DFT results

According to r2SCAN+rVV10, the ligand transfer O* + Hacac → O-H* + acac*, which hands acac to a top Y atom (originally bonded to 5 O) on clean Y2O3(111) slab with the bixbyite structure (lateral cell area of 1.94 nm²) (remark: not checked against measurements; a lower path may exist) has an Ea from the adsorbed state of 0.16 eV, an energy of the TS referenced to the separated reactants of -1.50 eV and an Ea,rev of 1.08 eV.
At the DFT-r2SCAN level, an O atom (bonded to 2 In and 1 Zn; 2.77 Å from the defect) at an O vacancy holding two H (charge 0; as two H on metals; the missing O was bonded to 1 In, 1 Ga and 1 Zn; nearest metals Ga at 1.7 Å, Zn at 1.8 Å, In at 2.7 Å, Zn at 2.8 Å and In at 3.5 Å) in amorphous InGaZnO4 of low density (5.24 g/cm³) (remark: such values missed their lab check; a learned potential made the glass; the sign means little, as η is near 1) shows a ¹⁷O C_Q of -5.75 MHz and a quadrupole asymmetry parameter η of 0.97.